First-principles data

formula, symmetry, case, experimental value, method, remark, result
HfSiC2, P6_3mc, "antimony replacing silicon (Sb_Si), +0.8% biaxial strain in the (0001) plane (indexed on the ordered cell), 1 in 8", -, PBE, doubtful: it includes the strain energy of another functional's geometry, substitution energy 2.44 eV
beta-Si3N4 (0001) surface, P6_3/m, slab thickness = 4.4 Å, Si3N4 (amorphous): electron affinity 2.1 eV, PBEsol, -, electron affinity 4.62 eV
GeSi5N8, Pm, "C substituting for N (site 6 of 8), 1 in 24", -, r2SCAN, -, lattice constant a 7.684 Å; lattice constant b 2.946 Å; lattice constant c 7.683 Å; mean distance from the doped site to its 3 nearest neighbours 1.824 Å; change in volume per atom 0.891 %
SnGeO4, P21/c, "(010) surface, 4.9 Å film", -, rigid-ion Morse (force field), -, surface energy 1.99 J/m²